Calculated properties

amorphous HfO2 slab, bare before 7.5 HBr per nm² were added, recoil ejection of Br from the surface, kick along the outward normal to the Br atom, which has no covalent bonds to the surface and lies 2.23 Å below the highest atom, 1.19 nm² cell at 0 K, one trajectory after a recoil of 5.44 eV / r2SCAN molecular dynamics (remark: a learned potential made the glass) / F_restoring on Br at t = 14.8 fs 1.02 eV/Å / F_restoring on Br at t = 29.8 fs 1.17 eV/Å / F_restoring on Br at t = 44.8 fs 1.17 eV/Å / F_restoring on Br at t = 61.3 fs 1.06 eV/Å / F_restoring on Br at t = 79.3 fs 0.87 eV/Å / F_restoring on Br at t = 98.8 fs 0.72 eV/Å